DFT results

the reaction Al(CH3CH(CH2)CH3)2(iPr-amd)* → Al(CH3CH(CH2)CH3)(iPr-amd)* + CH3CH(CH2)CH3* on Al-terminated NiAl(100), iPr-amd: N,N'-diisopropylacetamidinate / rev-vdW-DF2 / Al-C distance in the transition state (breaking bond) 3.45 Å / magnitude of the transition state's imaginary frequency (rigid slab) 22 cm-1 / net Bader charge on the adsorbate in the transition state -3.14 e / zero-point correction to the forward barrier -0.06 eV